Simulation summary

Calculations on interstitial O near the interface of Al2O3 on 4H-SiC(0001) (5.0 Å into the 4H-SiC from interface 2, the C face, (000-1), of 4H-SiC against Al2O3, bonded to 1 C + 2 Si at charge +2, bonded to 3 Si at charge -2, Fermi level at the VBM of 4H-SiC, against O2 molecules) with r2SCAN meta-GGA (remark: one site in one model; involves a charge that breaks a bond of the interface's own; not checked against measurements) yield a defect formation energy E_f for q = -1 of 2.57 eV.

With r2SCAN meta-GGA, we obtain for a Si vacancy near the SiO2/Si0.75Ge0.25(001) interface (Si0.75Ge0.25 strained to Si) (z = 3.5 Å into Si0.75Ge0.25 from interface 1, NN: 1 Ge + 3 Si, EF = Si0.75Ge0.25 VBM, against Si) (remark: one site in one model; a nearby site is lower; a lower state of another sort isn't counted; not checked against measurements) a defect formation energy E_f for q = +1 of 4.23 eV and a defect formation energy E_f for q = -2 of 4.56 eV.

With HSE06 hybrid DFT, we obtain for a near-interface As vacancy at Al2O3 on As-terminated In0.5Ga0.5As(001) (6.8 Å into the In0.5Ga0.5As from interface 1, the upper As-terminated (001) face of In0.5Ga0.5As against Al2O3, at a site bonded to 2 Ga + 2 In, Fermi level at the VBM of In0.5Ga0.5As, against grey As) (remark: one site in one model; not checked against measurements) a defect formation energy E_f for q = +3 of 2.58 eV, a defect formation energy E_f for q = +2 of 2.65 eV, a defect formation energy E_f for q = +1 of 2.10 eV, a defect formation energy E_f for q = 0 of 2.86 eV and a defect formation energy E_f for q = -1 of 3.54 eV.

With HISS, we obtain for W on Hf's site near the interface of amorphous HfO2 on monolayer WS2 (2.2 Å into the amorphous HfO2 from interface 1, at a site bonded to 7 O, Fermi level at the VBM of monolayer WS2, against bcc W and hcp Hf) (remark: one site in one model; the defect moves or rebonds away from this site; a hybrid's energy for a metal is a doubtful reference; not checked against measurements) a defect formation energy E_f for q = 0 of 6.50 eV, a defect formation energy E_f for q = -1 of 8.40 eV and a defect formation energy E_f for q = -2 of 11.48 eV.

Calculations on atomic Si adsorbed on Ru(0001) precovered with 12.6 Si per nm² (1.59 nm² cell) with rev-vdW-DF2 (remark: this method missed its lab check on clean surfaces; the layer has a lower arrangement that the search missed; the search may have missed a lower arrangement of the layer) yield a ΔE_form (ref. SiH4(g) and H2(g)) of -0.83 eV.

Calculations on CHCHCCHCHCO on Rh(100) with RPBE//rev-vdW-DF2 (remark: the same calculation in rev-vdW-DF2 missed its lab check) yield a formation energy taking CH4(g), H2O(g) and H2(g) as reference states of 7.64 eV.

With r²SCAN+rVV10//rev-vdW-DF2, we obtain for Cu(vtms) adsorbed on Al/Cu-terminated η2-CuAl(001) (axes b < c < a) (vtms: vinyltrimethylsilane, SiC5H12) (remark: the same calculation in rev-vdW-DF2 missed its lab check) a formation energy (reference phases: Cu(s), CH4(g), SiH4(g), H2(g)) of 2.39 eV.

With RPBE//rev-vdW-DF2, we obtain for SiH3SiHSiH3 adsorbed on Si-terminated MnP-type RhSi(011) (axes b < a < c) precovered with 4.4 PF3 per nm² (lateral cell area: 1.58 nm²) (remark: the same calculation in rev-vdW-DF2 missed its lab check on clean surfaces; an adsorbed state may be short-lived) a ΔE_form (ref. SiH4(g) and H2(g)) of 1.92 eV.

Calculations on AlH(CH3) adsorbed on the Al/Ru-terminated RuAl(110) surface with r²SCAN+rVV10//rev-vdW-DF2 (remark: the same calculation in rev-vdW-DF2 missed its lab check; the slab's lower magnetic state isn't used) yield an energy of formation from Al(s) and CH4(g) of -1.88 eV.

With RPBE//rev-vdW-DF2, we obtain for BH2 on the Ir(111) surface at a hexafluoroacetylacetonate precoverage of 1.9 nm⁻² (1.61 nm² cell, hfac: hexafluoroacetylacetonate) (remark: the same calculation in rev-vdW-DF2 missed its lab check on clean surfaces) a ΔE_form (ref. BH3(g) and H2(g)) of -1.53 eV.

Calculations on Mg on Al's site near the interface of amorphous Al2O3 on amorphous InGaZnO4 (0.5 Å into the amorphous Al2O3 from interface 2, at a site bonded to 4 O, Fermi level at the VBM of amorphous InGaZnO4, against hcp Mg and fcc Al) with HSE06 hybrid DFT (remark: one site in one model; not converged with the cell's size; a hybrid's energy for a metal is a doubtful reference; not checked against measurements) yield a defect formation energy E_f for q = 0 of 3.60 eV.

Calculations on CH3C(C)NC on Al/Co-terminated CoAl(110) in the presence of preadsorbed AlCl (3.3 × 10¹⁴ cm⁻²) (lateral cell area: 0.91 nm²) with rev-vdW-DF2 (remark: this method missed its lab check on clean surfaces) yield a formation energy taking CH4(g), NH3(g) and H2(g) as reference states of 4.42 eV.

Calculations on the H interstitial near the SiO2/4H-SiC(11-20) interface (0.1 Å into the amorphous SiO2 from interface 1, bonded to 1 C at charge +1, bonded to 2 Si at charge -1, Fermi level at the VBM of 4H-SiC, against H2 molecules) with r2SCAN meta-GGA (remark: one site in one model; its depth differs with its charge; not checked against measurements) yield a defect formation energy E_f for q = -1 of 3.65 eV.

Calculations on a Si vacancy near the interface of pseudomorphic Si on Si0.75Ge0.25(001) (7.6 Å into the Si0.75Ge0.25 from interface 1, at a site bonded to 1 Ge + 3 Si, Fermi level at the VBM of Si0.75Ge0.25, against Si) with r2SCAN meta-GGA (remark: one site in one model; not checked against measurements) yield a defect formation energy E_f for q = +2 of 4.04 eV, a defect formation energy E_f for q = +1 of 3.83 eV, a defect formation energy E_f for q = -1 of 4.09 eV and a defect formation energy E_f for q = -2 of 4.72 eV.

With rev-vdW-DF2, we obtain for HfCpCl adsorbed on Si-terminated HfSi(210) (axes b < c < a) (remark: this method missed its lab check) a formation energy (reference phases: Hf(s), CH4(g), HCl(g), H2(g)) of 1.68 eV.

Calculations on C on Hf's site near the interface of monoclinic HfO2(001) on amorphous SiO2 (0.4 Å into the monoclinic HfO2 from interface 2, at a site bonded to 7 O, Fermi level at the VBM of monoclinic HfO2, against graphite and hcp Hf) with HSE06 hybrid DFT (remark: one site in one model; includes a wider rearrangement of the stack; a hybrid's energy for a metal is a doubtful reference; not checked against measurements) yield a defect formation energy E_f for q = +2 of 5.49 eV, a defect formation energy E_f for q = +1 of 6.64 eV and a defect formation energy E_f for q = 0 of 7.66 eV.

Calculations on Al(dmap)I adsorbed on Al/Cu-terminated θ-CuAl2(101) (dmap: 1-dimethylamino-2-propoxide) with r²SCAN+rVV10//rev-vdW-DF2 (remark: the same calculation in rev-vdW-DF2 missed its lab check) yield a ΔEf relative to Al(s), CH4(g), H2O(g), NH3(g), HI(g) and H2(g) of 0.46 eV.

With r²SCAN+rVV10//rev-vdW-DF2, we obtain for IrF on IrSi(011) (axes b < a < c), Si termination, precovered with 5.1 F per nm² (lateral cell area: 1.57 nm²) (remark: the same calculation in rev-vdW-DF2 missed its lab check on clean surfaces; the surface itself rearranges) a formation energy relative to Ir(s), HF(g) and H2(g) of 1.06 eV and a change in E_ads with respect to the pristine surface (positive = less strongly bound) of 0.38 eV.

With RPBE//rev-vdW-DF2, we obtain for CH3CCH2 adsorbed on the Si/Ti-terminated Ti5Si3(0001) surface (remark: the same calculation in rev-vdW-DF2 missed its lab check; the program warned about an electronic state; some starts fell apart, so it may be short-lived) a ΔE_form (ref. CH4(g) and H2(g)) of 2.47 eV.

Calculations on V_Ga near the HfO2/(110)-oriented GaAs interface (3.3 Å into the GaAs from interface 2, the lower (110) face of GaAs against HfO2, at a site bonded to 4 As, Fermi level at the VBM of GaAs, against α-Ga) with HSE06 hybrid DFT (remark: one site in one model; a broken-symmetry spin state; a hybrid's energy for a metal is a doubtful reference; not checked against measurements) yield a defect formation energy E_f for q = -1 of 3.82 eV.

Calculations on SiH2I on PtSi(011) (axes b < a < c), Si termination, precovered with 5.1 F per nm² (lateral cell area: 1.58 nm²) with r²SCAN+rVV10//rev-vdW-DF2 (remark: the same calculation in rev-vdW-DF2 missed its lab check on clean surfaces) yield a formation energy taking SiH4(g), HI(g) and H2(g) as reference states of -1.27 eV and a change in E_ads with respect to the pristine surface (positive = less strongly bound) of 0.72 eV.

With r²SCAN+rVV10//rev-vdW-DF2, we obtain for SiHCl2 on Ni/Si-terminated NiSi(111) in the presence of preadsorbed CO (8.6 × 10¹⁴ cm⁻²) (lateral cell area: 1.16 nm²) (remark: the same calculation in rev-vdW-DF2 missed its lab check on clean surfaces; the layer rearranges into a higher form than its reference, and a lower one may exist) a formation energy taking HCl(g), SiH4(g) and H2(g) as reference states of -1.80 eV and a change in E_ads with respect to the pristine surface (positive = less strongly bound) of 1.01 eV.

Calculations on interstitial H in amorphous In-Al-Zn oxide (In:Al:Zn = 3:1:2) (mean over 7 sites with 1 In + 1 Zn around the site, Fermi level at the conduction band minimum, against ½H2) with HSE06 hybrid DFT (remark: a learned potential made the glass; not checked against measurements) yield an E_form at charge -1 (only hydride sites included at charge -1) of 1.07 eV.

Calculations on H interstitial near the amorphous La2O3/amorphous HfO2 interface (d = 0.1 Å from interface 1 into a-La2O3, bonding: 1 O (q = +1), 1 Hf + 2 La (q = -1), EF = VBM of a-La2O3, reference: molecular H2) with HISS (remark: one site in one model; not checked against measurements) yield a defect formation energy E_f for q = +1 of -3.49 eV and a defect formation energy E_f for q = -1 of 3.69 eV.